[r²SCAN] Mo substituting for Si at the coincidence interface of tetragonal MoSi2(110) with Ta-terminated WC-type TaN(0001), most favourable site, a single antisite atom per 0.71 nm², 4:9 in-plane cell ratio, misoriented by 0.1°, TaN strained 2.8%/2.5% (remark: an idealized interface, with no sites tried inside the TaN): r_min(Mo-Si), measured from the antisite atom = 2.56 angstrom, r_min(Mo-Ta), measured from the antisite atom = 2.65 angstrom, nearest-neighbour Mo-Mo distance of the antisite atom = 2.68 angstrom, Mo-antisite Bader charge = 0.01 e, Hirshfeld local moment of the Mo antisite = 0.00 μB, site volume of the Mo antisite atom by Voronoi analysis = 14.8 Å^3
[r²SCAN] Mo replacing Si at the (114)[1-10] STGB in C11b MoSi2, energetically preferred site, antisite coverage of one per 0.81 nm²: r_min(Mo-Si), measured from the antisite atom = 2.29 angstrom, nearest-neighbour Mo-Mo distance of the antisite atom = 2.64 angstrom, Mo-antisite Bader charge = -0.04 e, Hirshfeld local moment of the Mo antisite = 0.00 μB, site volume of the Mo antisite atom by Voronoi analysis = 13.7 Å^3